DFT results

When polar orthorhombic (Pca21) Hf0.5Zr0.5O2 with Y on 6.25% of the cation sites and compensating vacancies on 1.56% of the O sites ((111) film at -3% biaxial strain, one quasi-random Hf15Zr15Y2O63 cell, uniform polarization reversal through the tetragonal structure) is calculated with PBEsol (remark: not checked against measurements), the energy barrier for polarization reversal is 31.5 meV per formula unit, the end-point energy difference of the switching path (final minus initial) at fixed dopant arrangement is 18.8 meV per formula unit and the half of the polarisation reversal 2P_s along the c-axis is 52.3 μC/cm2.
We ran HSE06 on r²SCAN+rVV10 geometries on polar orthorhombic (Pca21) ZrO2 with Ti on 3.12% of the cation sites (stress-free, one quasi-random Zr31TiO64 cell, uniform polarization reversal with oxygen crossing the cation planes, through Pbcm) (remark: not checked against measurements) and found that its energy barrier for polarization reversal is 156.6 meV per formula unit.
We ran HSE06 on r²SCAN+rVV10 geometries on Hf0.5Zr0.5O2 (polar orthorhombic, Pca2_1) co-doped with Gd on 6.25% and Si on 3.12% of cation sites, with charge-compensating vacancies on 1.56% of the O sublattice (zero external stress, single Zr15Hf14Gd2SiO63 SQS cell, lowest-lying free (unconstrained) switching path found, 32-f.u. cell) (remark: not checked against measurements) and found that its energy barrier for polarization reversal is 22.5 meV per formula unit.
We ran HSE06 on r²SCAN+rVV10 geometries on polar orthorhombic (Pca21) Hf0.5Zr0.5O2 with La on 6.25% of the cation sites and compensating vacancies on 1.56% of the O sites ((111) film at +1% biaxial strain, one quasi-random Hf15Zr15La2O63 cell, uniform polarization reversal through the tetragonal structure) (remark: not checked against measurements; the tetragonal structure is no minimum here, so the path may pass by others) and found that its energy barrier for polarization reversal is 56.5 meV per formula unit.
When polar orthorhombic (Pca21) HfO2 with Y on 6.25% of the cation sites and compensating vacancies on 1.56% of the O sites, with the dopants filling adjacent cation planes in turn, normal to the polar phase's b axis (stress-free, Hf30Y2O63 cell, uniform polarization reversal through the tetragonal structure) is calculated with LDA (remark: not checked against measurements), the energy barrier for polarization reversal is 55.2 meV per formula unit and the end-point energy difference of the switching path (final minus initial) at fixed dopant arrangement is 6.7 meV per formula unit.
We ran HSE06 on r²SCAN+rVV10 geometries on polar orthorhombic (Pca21) Hf0.5Zr0.5O2 with Ti on 6.25% of the cation sites ((001) film at 0% biaxial strain, one quasi-random Hf15Zr15Ti2O64 cell, uniform polarization reversal with the polar and spacer layers swapping roles) (remark: not checked against measurements) and found that its energy barrier for polarization reversal is 52.3 meV per formula unit.
When wurtzite Al0.67Sc0.33N alloyed with B at 16.7% of the cation sites ((0001) film, εxx = εyy = +2%, single SQS cell (Al24Sc16B8N48), lowest unconstrained switching pathway found, 48 f.u. switched) is calculated with HSE06 on r²SCAN+rVV10 geometries (remark: not checked against measurements), the energy barrier for polarization reversal is 61.7 meV per formula unit.
When Hf0.5Zr0.5O2 (polar orthorhombic Pca2₁) doped with Ga on 6.25% of the cation sublattice and charge-balanced by vacancies on 1.56% of O sites ((111) film, εxx = εyy = +2%, single SQS cell (Hf15Zr15Ga2O63), lowest unconstrained switching pathway found, 32 f.u. switched) is calculated with r²SCAN+rVV10 (remark: not checked against measurements; its saddle is one of uniform reversal), the energy barrier for polarization reversal is 25.6 meV per formula unit.
When polar o-phase HfO2 (Pca2_1) doped with Al on 6.25% of cation sites, with 1.56% of the O sites vacant for charge compensation and a further 1.56% vacant uncompensated (stress-free, one SQS (Hf30Al2O62), homogeneous switching, polar layers become spacers and spacers become polar) is calculated with r2SCAN (remark: not checked against measurements), the energy barrier for polarization reversal is 70.1 meV per formula unit, the end-point energy difference of the switching path (final minus initial) at fixed dopant arrangement is 43.4 meV per formula unit and the half of the polarisation reversal 2P_s along the c-axis is 43.1 μC/cm2.
We ran HSE06 on r²SCAN+rVV10 geometries on In-doped wurtzite AlN with In on 8.33% of cation sites, confined to alternate (0001) planes (unstressed, Al44In4N48 simulation cell, collective (uniform) polarization switching through a layered hexagonal intermediate structure) (remark: not checked against measurements) and found that its energy barrier for polarization reversal is 280.1 meV per formula unit.
We ran r2SCAN on wurtzite AlN alloyed with Sc at 50% of the cation sites ((0001) film, -1% biaxial strain, Al24Sc24N48 SQS cell, homogeneous polarization switching via the h-BN-like structure) (remark: not checked against measurements) and found that its energy barrier for polarization reversal is 151.7 meV per formula unit and its end-point energy difference of the switching path (final minus initial) at fixed dopant arrangement is 2.6 meV per formula unit.
When wurtzite Al0.75Sc0.25N with Ga on 16.7% of the cation sites (stress-free, one quasi-random Al28Sc12Ga8N48 cell, uniform polarization reversal through the layered hexagonal structure) is calculated with LDA (remark: not checked against measurements), the energy barrier for polarization reversal is 127.4 meV per formula unit and the end-point energy difference of the switching path (final minus initial) at fixed dopant arrangement is 4.3 meV per formula unit.
We ran r²SCAN+rVV10 on polar orthorhombic (Pca21) Hf0.5Zr0.5O2 with Ca on 3.12% of the cation sites and compensating vacancies on 1.56% of the O sites ((001) film at +1% biaxial strain, one quasi-random Zr16Hf15CaO63 cell, uniform polarization reversal with the polar and spacer layers swapping roles) (remark: not checked against measurements) and found that its energy barrier for polarization reversal is 33.1 meV per formula unit, its end-point energy difference of the switching path (final minus initial) at fixed dopant arrangement is 13.3 meV per formula unit and its half of the polarisation reversal 2P_s along the c-axis is 46.3 μC/cm2.
When wurtzite GaN alloyed with B at 8.33% of the cation sites ((0001) film, -2% biaxial strain, Ga44B4N48 SQS cell, homogeneous polarization switching via the h-BN-like structure) is calculated with LDA (remark: not checked against measurements), the energy barrier for polarization reversal is 569.5 meV per formula unit and the end-point energy difference of the switching path (final minus initial) at fixed dopant arrangement is -0.1 meV per formula unit.
When wurtzite AlN alloyed with Sc at 8.33% of the cation sites ((0001) film, εxx = εyy = -2%, single SQS cell (Al44Sc4N48), lowest unconstrained switching pathway found, 48 f.u. switched) is calculated with r2SCAN (remark: not checked against measurements), the energy barrier for polarization reversal is 82.6 meV per formula unit.
When ZrO2 (polar orthorhombic Pca2₁) doped with Y on 6.25% of the cation sublattice and charge-balanced by vacancies on 1.56% of O sites ((001) epitaxial film, biaxial strain of -1%, alloy modelled by one Zr30Y2O63 SQS, spatially uniform switching by oxygen transit through the metal planes, via Pbcm) is calculated with PBEsol (remark: not checked against measurements), the energy barrier for polarization reversal is 136.1 meV per formula unit, the end-point energy difference of the switching path (final minus initial) at fixed dopant arrangement is 2.1 meV per formula unit and the half of the polarisation reversal 2P_s along the c-axis is 66.1 μC/cm2.
When wurtzite Al0.67Sc0.33N alloyed with Y at 8.33% of the cation sites (zero external stress, single Al28Sc16Y4N48 SQS cell, lowest-lying free (unconstrained) switching path found, 48-f.u. cell) is calculated with HSE06 on r²SCAN+rVV10 geometries (remark: not checked against measurements), the energy barrier for polarization reversal is 59.8 meV per formula unit.
We ran LDA on Ce-doped polar orthorhombic HfO2 (Pca2₁) with Ce on 12.5% of cation sites (stress-free, one SQS (Hf28Ce4O64), homogeneous switching, polar layers become spacers and spacers become polar) (remark: not checked against measurements; the band's highest image may be no saddle; another path to the same state is lower) and found that its energy barrier for polarization reversal is 120.6 meV per formula unit.
When Zn/Ti co-substituted wurtzite GaN with cation-site fractions of 8.33% Zn and 8.33% Ti (zero external stress, single Ga40Zn4Ti4N48 SQS cell, lowest-lying free (unconstrained) switching path found, 48-f.u. cell) is calculated with r2SCAN (remark: not checked against measurements), the energy barrier for polarization reversal is 98.9 meV per formula unit.
We ran HSE06 on r²SCAN+rVV10 geometries on polar orthorhombic (Pca21) HfO2 with Sn on 25% of the cation sites (stress-free, one quasi-random Hf24Sn8O64 cell, uniform polarization reversal with oxygen crossing the cation planes, through Pbcm) (remark: not checked against measurements) and found that its energy barrier for polarization reversal is 201.4 meV per formula unit.
When Ca/Zr co-substituted wurtzite Al0.75Sc0.25N with cation-site fractions of 2.08% Ca and 2.08% Zr (zero stress, single Al34Sc12ZrCaN48 SQS, homogeneous polarization switching via the nonpolar h-BN-like phase) is calculated with r²SCAN+rVV10 (remark: not checked against measurements), the energy barrier for polarization reversal is 117.6 meV per formula unit, the end-point energy difference of the switching path (final minus initial) at fixed dopant arrangement is 10.2 meV per formula unit and the half of the polarisation reversal 2P_s along the c-axis is 114.3 μC/cm2.
We ran LDA on wurtzite GaN with Y on 33.3% of the cation sites ((0001) film at 0% biaxial strain, one quasi-random Ga32Y16N48 cell, uniform polarization reversal through the layered hexagonal structure) (remark: not checked against measurements) and found that its energy barrier for polarization reversal is 321.8 meV per formula unit and its end-point energy difference of the switching path (final minus initial) at fixed dopant arrangement is 0.1 meV per formula unit.
We ran PBEsol on wurtzite ZnO alloyed with Mg at 16.7% of the cation sites ((0001) film, εxx = εyy = -2%, single SQS cell (Zn40Mg8O48), lowest unconstrained switching pathway found, 48 f.u. switched) (remark: not checked against measurements) and found that its energy barrier for polarization reversal is 63.4 meV per formula unit.
We ran LDA on polar orthorhombic (Pca21) HfO2 with Y on 6.25% of the cation sites and Ta on 6.25% of the cation sites (stress-free, one quasi-random Hf28Y2Ta2O64 cell, uniform polarization reversal with the polar and spacer layers swapping roles) (remark: not checked against measurements; another path to the same state is lower) and found that its energy barrier for polarization reversal is 125.3 meV per formula unit.
We ran r2SCAN on polar orthorhombic (Pca21) HfO2 with La on 3.12% of the cation sites, Sc on 3.12% of the cation sites and compensating vacancies on 1.56% of the O sites (stress-free, one quasi-random Hf30LaScO63 cell, uniform polarization reversal with oxygen crossing the cation planes, through Pbcm) (remark: not checked against measurements) and found that its energy barrier for polarization reversal is 167.6 meV per formula unit, its end-point energy difference of the switching path (final minus initial) at fixed dopant arrangement is -2.4 meV per formula unit and its half of the polarisation reversal 2P_s along the c-axis is 67.7 μC/cm2.
When Ca/Ge co-substituted wurtzite GaN with cation-site fractions of 16.7% Ca and 16.7% Ge (zero external stress, single Ga32Ca8Ge8N48 SQS cell, lowest-lying free (unconstrained) switching path found, 48-f.u. cell) is calculated with HSE06 on r²SCAN+rVV10 geometries (remark: not checked against measurements), the energy barrier for polarization reversal is 75.9 meV per formula unit.
We ran HSE06 on r²SCAN+rVV10 geometries on wurtzite GaN alloyed with B at 4.17% of the cation sites ((0001) film, 0% biaxial strain, Ga46B2N48 SQS cell, homogeneous polarization switching via the h-BN-like structure) (remark: not checked against measurements) and found that its energy barrier for polarization reversal is 532.8 meV per formula unit.
When wurtzite ZnO alloyed with Mg at 33.3% of the cation sites ((0001) film, 0% biaxial strain, Zn32Mg16O48 SQS cell, homogeneous polarization switching via the h-BN-like structure) is calculated with LDA (remark: not checked against measurements), the energy barrier for polarization reversal is 211.2 meV per formula unit and the end-point energy difference of the switching path (final minus initial) at fixed dopant arrangement is -0.1 meV per formula unit.
When wurtzite Al0.75Sc0.25N alloyed with Y at 16.7% of the cation sites ((0001) film, -3% biaxial strain, Al28Sc12Y8N48 SQS cell, homogeneous polarization switching via the h-BN-like structure) is calculated with PBEsol (remark: not checked against measurements), the energy barrier for polarization reversal is 365.3 meV per formula unit and the end-point energy difference of the switching path (final minus initial) at fixed dopant arrangement is -2.9 meV per formula unit.
We ran r2SCAN on wurtzite GaN doped with Ca on 12.5% of cation sites and charge-compensated by vacancies on 4.17% of the N sites (zero external stress, single Ga42Ca6N46 SQS cell, lowest-lying free (unconstrained) switching path found, 48-f.u. cell) (remark: not checked against measurements) and found that its energy barrier for polarization reversal is 69.4 meV per formula unit.
When wurtzite Al0.83Sc0.17N alloyed with Gd at 2.08% of the cation sites (zero external stress, single Al39Sc8GdN48 SQS cell, lowest-lying free (unconstrained) switching path found, 48-f.u. cell) is calculated with r²SCAN+rVV10 (remark: not checked against measurements), the energy barrier for polarization reversal is 76.6 meV per formula unit.
When wurtzite GaN with In on 33.3% of the cation sites (stress-free, one quasi-random Ga32In16N48 cell, uniform polarization reversal through the layered hexagonal structure) is calculated with r2SCAN (remark: not checked against measurements), the energy barrier for polarization reversal is 425.4 meV per formula unit, the end-point energy difference of the switching path (final minus initial) at fixed dopant arrangement is 0.2 meV per formula unit and the half of the polarisation reversal 2P_s along the c-axis is 123.3 μC/cm2.